First-principles data

## Cr2AlC MAX phase in P63/mmc
PBEsol results
crystal density: 5.51 g cm⁻³
energy above the convex hull of competing phases: -48 meV/atom
Fermi-level density of states: 0.73 per eV per atom
measured: density 5.21 g/cm³ (ceramic)

## SrZnB2O5 in C2
PBE0 results
V/N: 12.0 Å3/atom

## AgAlTe2 in I-42d
r2SCAN results
high-frequency dielectric constant ε∞ (r2SCAN): 7.61

## A15 V3As
r2SCAN results
V/N: 13.0 Å3/atom

## BeTe in F-43m
DD-RSH-CAM with spin-orbit coupling results
calculated electronic band gap: 2.61 eV
measured: band gap 2.8 eV

## Nd2MnGa6 in #225
r²SCAN, with independent particles results
365 nm k value of the film: 3.23
n_film(365 nm): 2.56

## Y2MnO4(AsO4) in #119, (100) face
r2SCAN results
surface energy: 0.65 J/m2

## ErMn2B6 in #71
r2SCAN results
remark: 4f moments left out
maximum local moment m_max: 1.89 μB
magnetisation μ0M: 0.00 T
absolute value of the spin polarization at EF: 0.00 %
ferromagnetic stabilization energy relative to the lowest competing magnetic order: -132 meV per magnetic atom

## La2MgGeO6 in #14, temperature: 300
Boltzmann equation in the hybrid HSE06 results
average lattice thermal conductivity at 300 K from the Boltzmann transport equation (HSE06): 4.28 W/mK
HSE06 lattice thermal conductivity along the least conductive direction at 300 K: 3.76 W/mK
HSE06 Boltzmann-transport lattice thermal conductivity anisotropy (highest/lowest direction) at 300 K: 1.28
phonon ⟨Γ/ω⟩ at 300 K (HSE06, BTE): 2.65 %
proportion of lattice thermal conductivity due to interband phonon tunnelling at 300 K (Boltzmann transport, HSE06): 10.86 %

## Zr4TaN4 in #87
r2SCAN results
transport spin polarization (negative if minority spins dominate): 0.00 %
min. plasma freq. over all directions: 2.86 eV
ħω_p (largest principal component): 3.77 eV
ρ0λ: 21.1 10⁻¹⁶ Ω m²
resistivity times electron mean free path along the axis where the product is smallest: 18.3 10⁻¹⁶ Ω m²
ρλ along the worst axis: 30.1 10⁻¹⁶ Ω m²

## NaPrZn7Al in #25
Meep, on r²SCAN results
WGP extinction ratio at 365 nm: 24.2 dB
WGP transmission T (λ = 365 nm): 67 %

## scandium monogermanide in #63
anisotropic Eliashberg theory in r²SCAN results
anisotropic Eliashberg Tc (r2SCAN, with any spin-orbit correction): 0.0 K